Simulation summary

With DFT (r2SCAN), we obtain for a (210)-oriented surface of Cs1 F7 Rb2 Si1 (P4/mbm) (CsF (out of CsSiF) termination above 2 F, Rb, F, Rb, Si (out of CsSiF), F and F, from the bulk band edges) an electron affinity of -0.9 eV.